Formula	Symmetry	Theory	Remark	Alloy formation energy referenced to the Fm-3m phases of silver and iron [meV per atom]
Fe3Ag	Pm-3m	PBEsol	doubtful	304.3